Within r²SCAN+rVV10, BaNiAs in Pnma is found to have a permittivity at 633 nm (ε1) of 3.0 and a permittivity at 633 nm (ε2) of 11. Within r2SCAN, SrLaPt2As2 in P-3m1 is found to have a permittivity at 633 nm (ε1) of 0.74 and a permittivity at 633 nm (ε2) of 8.5. rhombohedral yttrium tin telluride Y2SnTe in #166 was studied in r²SCAN+rVV10, where its permittivity at 633 nm (ε1) equals 5.5 and its permittivity at 633 nm (ε2) equals 12. Hf5Ru4In in P4/mmm was studied in r2SCAN, where its permittivity at 633 nm (ε1) equals 4.5 and its permittivity at 633 nm (ε2) equals 25. Within r2SCAN, hexagonal lithium actinium silicide LiAcSi in #194 is found to have a permittivity at 633 nm (ε1) of 5.2 and a permittivity at 633 nm (ε2) of 20. rhombohedral Fe-Ir-Al compound FeIr2Al4 in #166 was studied in r2SCAN, where its permittivity at 633 nm (ε1) equals -7.3 and its permittivity at 633 nm (ε2) equals 17. CaSc3Fe in Pm-3m was studied in r2SCAN, where its permittivity at 633 nm (ε1) equals -1.0 and its permittivity at 633 nm (ε2) equals 21. Within r2SCAN, hexagonal Zr-Fe-Sn compound Zr2Fe3Sn in #194 is found to have a permittivity at 633 nm (ε1) of -3.5 and a permittivity at 633 nm (ε2) of 22. Within r2SCAN, monoclinic Mg-In compound Mg3In7 in #12 is found to have a permittivity at 633 nm (ε1) of -41 and a permittivity at 633 nm (ε2) of 17. tetragonal indium tin selenide InSn2Se4 in #122 was studied in r²SCAN+rVV10, where its permittivity at 633 nm (ε1) equals 11 and its permittivity at 633 nm (ε2) equals 10. monoclinic barium lanthanum selenide Ba2La3Se6 in #12 was studied in r²SCAN+rVV10, where its permittivity at 633 nm (ε1) equals 4.3 and its permittivity at 633 nm (ε2) equals 0.79. Within r2SCAN, cubic Ca-La-Au-In compound CaLaAuIn in #216 is found to have a permittivity at 633 nm (ε1) of -5.9 and a permittivity at 633 nm (ε2) of 19.